DFT results

B3LYP-D4/C-PCM gives the third intermediate in the aqueous cleavage of the Y-O bond of YF2(H2O)-OY(OH)2(H2O) (a cluster model of Y2O3) by H2O2 (keeping its O-O bond) (3 further explicit waters, etchant at 1 mol/L, a path on which the metal first binds the new group; at this point: with the bond whole and a new group other than water on the metal) a distance between the central Y and the leaving O of 2.322 Å.